Simulation summary

Formula & Space group & Case & Method & Result \\
\hline
Cd3Pt6CoNi2 & #12 & - & r2SCAN & volume 15.2 Å³ per atom \\
Nb4Ru & #87 & - & PBEsol & formation energy -0.17 eV per atom \\
La2NiInC & #123 & - & r2SCAN & density of states within about 0.2 eV of the Fermi level 0.862 states/eV per atom; Drude plasma energy (mean over directions) 3.516 eV; Drude plasma energy (in the basal plane) 3.160 eV; Drude plasma energy (along c) 4.136 eV; resistivity times mean free path, ρλ (mean over directions) 17.66 10⁻¹⁶ Ω m²; resistivity times mean free path, ρλ (in the basal plane) 22.37 10⁻¹⁶ Ω m² \\
Au6BSn2 & #225 & - & AM05 & formation energy 0.09 eV per atom \\
In2BP3 & #119 & - & r2SCAN & volume 20.4 Å³ per atom \\
ruthenium metal (Ru) & #229 & - & GFN1-xTB (tight binding) & energy relative to the hcp structure 567.1 meV/atom \\
TiAuIn & #216 & - & PBEsol & computed smallest direct gap 0.757 eV \\
SrCaNCl & #166 & - & LDA & mean electron effective mass 0.55 electron masses \\
LaZnPO & #166 & uniaxial strain ε = -1.5% along [11-20] & r2SCAN+D3(BJ) & energy relative to the unstrained cell 1.972 meV/atom; uniaxial stress, positive in tension -2.318 GPa \\
In2Ga3AlP2As4 & #1 & - & LDA & volume 23.0 Å³ per atom \\
Ta3TiN2 & #156 & - & HSE06 & density of states within about 0.2 eV of the Fermi level 0.341 states/eV per atom \\
LiS8 & #12 & - & r2SCAN+D3(BJ) & density of states within about 0.2 eV of the Fermi level 0.268 states/eV per atom \\